PBEsol predicts that AgScMnCl6 (space group P312) (on the lattice of KScMnCl6) has a frequency of the lowest Γ-point optical mode (negative values denote imaginary frequencies) of -62.59 cm⁻¹.

SevenNet-0 (machine-learned potential) predicts that Rh2PdSi2 (space group P4/mbm) has a frequency of the lowest Γ-point optical mode (negative values denote imaginary frequencies) of 44.66 cm⁻¹.